compound & symmetry & case & theory & remark & net magnetization [Bohr magnetons per atom] \\
\hline
MoVS$_4$ & P$\bar{6}$m2 & - & PBE+D3(BJ) & - & 0.12 \\
FeMn$_3$Zn$_4$ & P4/mmm & +3% (001) biaxial strain & PBE+rVV10L & - & 1.34 \\
CrVO$_3$ & R3 & constrained to the TiVO$_3$ lattice & PBE+rVV10L & - & 0.49 \\
MnCdTe$_2$ & R3m & 1 GPa & PBEsol & not the ground state & 1.25 \\
YCo$_4$C$_4$ & P4$_2$/nmc & - & PBE & - & 0.00 \\
SrVS$_3$ & P6$_3$/mmc & - & r²SCAN+rVV10 & - & 0.20 \\
CoPt2Ni & P3m1 & +3% biaxial strain in the (0001) plane & PBEsol & - & 0.83 \\
monoclinic PtVSe₂Te₂ & P2/m, no. 10 & - & PBE+D3(BJ) & - & 0.24 \\